Q: What does r²SCAN give for a sheet of CoCrS2Br2 (+2% uniaxial strain along a shortest lattice vector)?
A: The total magnetic moment per atom is 0.50 Bohr magnetons per atom.

Task: estimate the GGA-PBEsol result for orthorhombic Co6Zn2CdSi3 in #65.
Answer: volume 11.3 Å^3/atom

Task: estimate the WC result for orthorhombic ordered Sr0.5Ca0.5MgZnGe2 in #21 (uniaxial [001] strain of +2%).
Answer: DOS within ~0.2 eV of EF 0.298 states/eV per atom

Task: estimate the r²SCAN result for monoclinic Pd2Cu3In2 in #12.
Answer: E_form -0.24 eV atom⁻¹